DFT results

PtAuAl2 intermetallic in P4mm, No. 99 was studied in r2SCAN, where its ΔH_f equals -0.71 eV/atom.

Within r²SCAN+rVV10, sodium thallium indium iodide (NaTl3In4I8) in R-3m, No. 166 is found to have a ΔH_f of -0.67 eV/atom.

Within r²SCAN+U, rubidium lanthanum neptunium oxide (Rb4LaNp3O12) in C2/m, No. 12 is found to have a ΔH_f of -2.92 eV/atom.

lead diselenide (PbSe2) in C2/m, No. 12 was studied in r²SCAN+rVV10, where its ΔH_f equals -0.35 eV/atom.

BaIrAs in P213 was studied in r²SCAN+rVV10, where its ΔH_f equals -0.91 eV/atom.

Within r2SCAN, ErCu4Al8 intermetallic in I4/mmm, No. 139 is found to have a ΔH_f of -0.34 eV/atom.

PtAl4Si in P4/mmm was studied in r2SCAN, where its ΔH_f equals -0.50 eV/atom.

Within r2SCAN, Rb2BiMoO4(PO4) in Ibca, No. 73 is found to have a ΔH_f of -2.21 eV/atom.